PBEsol predicts that MgO: MgO with 2 B, 1 C and 2 O added, and 2 Mg removed, structure a8ca6b has an energy from the start of -11.23 eV.
r2SCAN meta-GGA gives B1 N1 Ni1 Np1 (P4/nmm) a magnetic moment of 0.90 μB per atom.
DFT (PBE) predicts that C1 Cr2 Ge2 Th1 (P4/mmm) has a formation energy of -0.38 eV per atom.
r2SCAN predicts that Cu2O, doped with 10^18 cm⁻³ Na, grown at 875 °C with anion share 1 and 10^−2 bar of hydrogen, annealed at 600 °C (remark: hydrogen from H2 or its compound with the anion, whichever gives it the lower chemical potential) has an acceptor level of 0.145 eV and a log10 of the compensating charge per cm³ of 16.07.
DFT (PBE) gives the (011) surface of La2Os (Pnnm) (remark: perhaps lowered by a distortion) a surface energy of 0.78 J/m².
r2SCAN meta-GGA gives Ga1 Hf1 Sb1 (I4/mmm) a states at Fermi level of 0.643 per eV per atom.
r2SCAN meta-GGA gives the point defect H_i in Ge3 La1 Ni1 (I4mm) a binding energy of one added H atom of -0.83 eV, a volume that one added H atom takes up of 4.5 Å³ and a change of the cell's net moment with one H atom added of 0.00 μB.
r2SCAN+rVV10 gives Ge1 S3 Si1 (P21/c) a magnetic moment of 0.00 μB per atom.